Simulation summary

rVV10 run on triclinic ZrSn3S7Se in P1, #1, neutral S vacancy (VS) (site 6 of 7), supercell size: 24 atoms finished: average outward relaxation of the first-neighbor shell around the defect = 0.034 Å, largest atomic shift in the host crystal = 0.670 Å
r²SCAN run on tetragonal Ca2RhPd3Ge4 in P-4m2, #115, neutral Rh vacancy (VRh), supercell size: 40 atoms finished: average outward relaxation of the first-neighbor shell around the defect = -0.033 Å, largest atomic shift in the host crystal = 0.084 Å
r²SCAN+D3(BJ) run on triclinic AsSeS in P1, #1, neutral Se vacancy (VSe) (site 2 of 2), supercell size: 36 atoms finished: average outward relaxation of the first-neighbor shell around the defect = -0.481 Å, largest atomic shift in the host crystal = 1.343 Å
r²SCAN run on cubic NbMn4In in F-43m, #216, neutral Nb vacancy (VNb), supercell size: 24 atoms finished: average outward relaxation of the first-neighbor shell around the defect = 0.038 Å, largest atomic shift in the host crystal = 0.075 Å
r²SCAN+rVV10 run on PdTa2Te6 in C2/m, neutral Pd-on-Te antisite (site 3 of 3), 27-atom cell finished: average outward relaxation of the first-neighbor shell around the defect = 0.124 Å, largest atomic shift in the host crystal = 0.410 Å
r²SCAN run on orthorhombic TiNb5Mo6 in Immm, #71, neutral Mo vacancy (VMo) (next to 6 Nb and 2 Ti), supercell size: 24 atoms finished: average outward relaxation of the first-neighbor shell around the defect = -0.034 Å, largest atomic shift in the host crystal = 0.046 Å
r²SCAN run on Y5Co2Pt in Fmmm, neutral Pt-on-Co antisite, 32-atom cell finished: average outward relaxation of the first-neighbor shell around the defect = 0.166 Å, largest atomic shift in the host crystal = 0.166 Å
r²SCAN run on Ga5As3Sb2 in Cm, neutral Ga vacancy (next to 4 As), 30-atom cell finished: average outward relaxation of the first-neighbor shell around the defect = -0.163 Å, largest atomic shift in the host crystal = 0.193 Å